crystal; case; method; remark; mean distance between scandium and its coordinating neighbours [angstrom]; shortest bond distance involving scandium [angstrom]; effective number of neighbours coordinating scandium; maximum displacement of scandium atoms from their ideal sites [angstrom]; maximum displacement of oxygen atoms from their ideal sites [angstrom]
perovskite SrTiO3 with 2 Bi for Sr and 2 Sc for Ti in 8 formula units; one quasi-random cell, stress-free, space group Cc; r2SCAN+rVV10; not checked against measurements; 2.068; 2.021; 5.8; 0.15; 0.55